1. LaYO3 (space group P1), neutral O vacancy (site 1 of 9), 30-atom cell, from the pure elements: MACE-MPA-0 (machine-learned potential) defect formation energy 6.05 eV